Calculated properties

a-Si2N2O, reaction Si-N + H2S → Si-SH + H-N of one molecule with one Si-N bond, at one 1.87 Å bond picked for a low transition state and for a low product, with the attacked Si bonded to 1 O and 3 N, and the leaving N to 3 Si at angles of 89° and 153° to the bond by r2SCAN+rVV10 (remark: this method missed its lab check on reaction energies; a learned potential made the glass) → free energy of reaction (each gas at 1 bar, 25 °C) -0.06 eV, free energy of reaction (each gas at 1 bar, 400 °C) 0.62 eV, free energy of reaction (each gas at 1 bar, 900 °C) 1.48 eV